First-principles data

| Compound | System | Functional | Remark | Initial-state In 1s binding-energy shift (relative to its element's mean in the defect-free film) [eV] | Initial-state In 1s binding-energy shift (relative to the same atom without the defect) [eV] |
|---|---|---|---|---|---|
| amorphous In-Ga-Zn oxide (In:Ga:Zn = 4:1:1) | In atom (bonded to 5 O; to 6 O without the defect; 2.55 Å from the defect) at an O vacancy with one H 2.6 Å away (charge -1; as H on metal; the missing O was bonded to 3 In and 1 Zn; the metals nearest to the vacant site are Ga at 1.7 Å, In at 1.7 Å, In at 2.5 Å, In at 2.9 Å and Zn at 3.2 Å) | r²SCAN | not checked against measurements; a learned potential made the glass; metals trap two of the electrons, and in HSE06 such forms are almost never as stable as charge +1; without the cell's charged background, about 0.2 eV higher per unit of positive charge; with the core hole its sign may differ | 0.33 | 0.50 |
| a-In-Zn-O (cation ratio In:Zn = 1:2) | In atom (bonded to 4 O; to 5 O without the defect; 1.81 Å from the defect) at an O vacancy (charge 0; the missing O was bonded to 2 In and 1 Zn; nearest metals Zn at 1.6 Å, In at 1.7 Å, In at 1.8 Å, In at 3.3 Å and Zn at 3.6 Å) | r²SCAN | not checked against measurements; a learned potential made the glass; with the core hole its sign may differ | 0.67 | 0.65 |
| amorphous InGaZnO_x (In/Ga/Zn molar ratio 1/3/2) | In atom (bonded to 5 O; 3.59 Å from the defect) at interstitial H (charge -1; as a hydroxyl; nearest metals Ga at 2.4 Å, Zn at 2.4 Å, In at 2.7 Å, Ga at 3.0 Å and Ga at 3.0 Å) | r²SCAN | not checked against measurements; a learned potential made the glass; metals trap two of the electrons, and in HSE06 such forms are almost never as stable as charge +1; without the cell's charged background, about 0.2 eV higher per unit of positive charge; with the core hole its sign may differ | 0.35 | 0.01 |
| amorphous In-Zn oxide (In:Zn = 5:1) | In atom (bonded to 4 O; to 5 O without the defect; 3.58 Å from the defect) at interstitial H (charge -1; as H on metal; nearest metals In at 1.9 Å, In at 2.0 Å, Zn at 2.7 Å, In at 2.9 Å and In at 3.5 Å) | r²SCAN | not checked against measurements; a learned potential made the glass; usually not the lowest form at this charge; includes a lasting rearrangement of the glass; without the cell's charged background, about 0.2 eV higher per unit of positive charge; with the core hole its sign may differ | 0.23 | -0.05 |
| a-In-Zn-O (cation ratio In:Zn = 2:1) | In atom (bonded to 6 O; 2.56 Å from the defect) at interstitial H (charge -1; as a hydroxyl; nearest metals Zn at 2.5 Å, In at 2.6 Å, In at 2.6 Å, Zn at 2.7 Å and In at 2.9 Å) | r²SCAN | not checked against measurements; a learned potential made the glass; it may ionize in a larger cell; metals trap two of the electrons, and in HSE06 such forms are almost never as stable as charge +1; includes a lasting rearrangement of the glass; without the cell's charged background, about 0.2 eV higher per unit of positive charge; with the core hole its sign may differ | -0.07 | 0.31 |
| amorphous In-Ga-Zn oxide (In:Ga:Zn = 2:3:1) | In atom (bonded to 6 O; 2.96 Å from the defect) at an O vacancy (charge +2; the missing O was bonded to 1 In and 2 Ga; nearest metals Ga at 1.9 Å, Ga at 2.3 Å, In at 2.5 Å, In at 3.0 Å and Ga at 3.2 Å) | r²SCAN | not checked against measurements; a learned potential made the glass; without the cell's charged background, about 0.2 eV higher per unit of positive charge; with the core hole its sign may differ | -0.09 | 0.21 |
| amorphous InGaZnO_x (In/Ga/Zn molar ratio 1/4/1) | In atom (bonded to 4 O and 1 H; to 6 O without the defect; 1.95 Å from the defect) at an O vacancy holding one H (charge +1; as H on metal; the missing O was bonded to 1 In, 1 Ga and 1 Zn; nearest metals Ga at 1.9 Å, In at 2.2 Å, Zn at 2.2 Å, Ga at 3.4 Å and Ga at 3.6 Å) | r²SCAN | not checked against measurements; a learned potential made the glass; without the cell's charged background, about 0.2 eV higher per unit of positive charge; with the core hole its sign may differ | 0.74 | 0.72 |
| amorphous InGaZnO_x (In/Ga/Zn molar ratio 5/1/6) | In atom (bonded to 6 O; 3.63 Å from the defect) at interstitial H (charge -1; as a hydroxyl; nearest metals Zn at 2.4 Å, In at 2.4 Å, Zn at 2.4 Å, In at 2.5 Å and Zn at 2.9 Å) | r²SCAN | not checked against measurements; a learned potential made the glass; the structure isn't a minimum in HSE06; it may ionize in a larger cell; metals trap two of the electrons, and in HSE06 such forms are almost never as stable as charge +1; without the cell's charged background, about 0.2 eV higher per unit of positive charge; with the core hole its sign may differ | -0.33 | 0.01 |
| a-In-Ga-O (cation ratio In:Ga = 1:2) | In atom (bonded to 5 O; 3.08 Å from the defect) at an O vacancy holding two H (charge 0; as two H on metals; the missing O was bonded to 2 In and 1 Ga; nearest metals Ga at 1.9 Å, Ga at 2.7 Å, In at 2.9 Å, Ga at 3.2 Å and In at 3.3 Å) | r²SCAN | not checked against measurements; a learned potential made the glass; with the core hole its sign may differ | 0.01 | 0.19 |
| a-In-Zn-O (cation ratio In:Zn = 1:3) | In atom (bonded to 6 O; 3.56 Å from the defect) at an O vacancy (charge +2; the missing O was bonded to 2 In and 2 Zn; nearest metals In at 2.4 Å, In at 2.5 Å, Zn at 2.5 Å, Zn at 2.9 Å and Zn at 2.9 Å) | r²SCAN | not checked against measurements; a learned potential made the glass; without the cell's charged background, about 0.2 eV higher per unit of positive charge; with the core hole its sign may differ | -0.07 | -0.09 |
| amorphous In-Ga-Zn oxide (In:Ga:Zn = 2:1:3) | In atom (with a share of the trapped electrons; neighbours O at 2.15, 2.22, 2.23 and 2.39 Å; nearest metal Zn at 2.69 Å; 3.71 Å from the defect) at an O vacancy (charge 0; the missing O was bonded to 3 In and 1 Zn; nearest metals In at 2.2 Å, In at 2.3 Å, Zn at 2.4 Å, Zn at 3.2 Å and Zn at 3.2 Å) | r²SCAN | not checked against measurements; a learned potential made the glass; it may ionize in a larger cell; includes a lasting rearrangement of the glass; with the core hole its sign may differ | 0.15 | 0.05 |
| In₂O₃ (amorphous) | In atom (bonded to 6 O; 2.68 Å from the defect) at interstitial H (charge +1; as a hydroxyl; nearest metals In at 2.6 Å, In at 2.6 Å, In at 2.6 Å, In at 2.7 Å and In at 2.8 Å) | r²SCAN | not checked against measurements; a learned potential made the glass; without the cell's charged background, about 0.2 eV higher per unit of positive charge; with the core hole its sign may differ | 0.34 | 0.15 |
| a-In-Zn-O (cation ratio In:Zn = 1:5) | In atom (bonded to 4 O and 1 H; to 5 O without the defect; 1.87 Å from the defect) at interstitial H (charge -1; as H on metal; nearest metals Zn at 1.7 Å, In at 1.9 Å, Zn at 2.7 Å, Zn at 2.8 Å and Zn at 3.0 Å) | r²SCAN | not checked against measurements; a learned potential made the glass; usually not the lowest form at this charge; includes a lasting rearrangement of the glass; without the cell's charged background, about 0.2 eV higher per unit of positive charge; with the core hole its sign may differ | 0.05 | -0.21 |
| amorphous InGaZnO_x (In/Ga/Zn molar ratio 1/1/2) | In atom (bonded to 5 O; 2.82 Å from the defect) at two interstitial H from a split H2 (charge 0; as one H on metal and a hydroxyl; the metals nearest to either H are Zn at 1.6 Å, Zn at 2.5 Å, In at 2.6 Å, In at 2.6 Å and In at 2.8 Å) | r²SCAN | not checked against measurements; a learned potential made the glass; with the core hole its sign may differ | -0.17 | 0.05 |
| amorphous In-Ga-Zn oxide (In:Ga:Zn = 10:1:1) | In atom (bonded to 5 O; to 4 O without the defect; 2.48 Å from the defect) at interstitial H (charge -1; as a hydroxyl; nearest metals In at 2.4 Å, In at 2.5 Å, In at 2.7 Å, In at 2.9 Å and Ga at 3.2 Å) | r²SCAN | not checked against measurements; a learned potential made the glass; it may ionize in a larger cell; metals trap two of the electrons, and in HSE06 such forms are almost never as stable as charge +1; includes a lasting rearrangement of the glass; without the cell's charged background, about 0.2 eV higher per unit of positive charge; with the core hole its sign may differ | 0.25 | -0.51 |
| amorphous InGaZnO_x (In/Ga/Zn molar ratio 1/3/6) | In atom (bonded to 6 O; 3.80 Å from the defect) at an O vacancy (charge 0; the missing O was bonded to 2 Ga and 1 Zn; nearest metals Ga at 1.0 Å, Ga at 2.0 Å, Zn at 2.4 Å, Zn at 3.1 Å and Zn at 3.6 Å) | r²SCAN | not checked against measurements; a learned potential made the glass; with the core hole its sign may differ | -0.05 | 0.23 |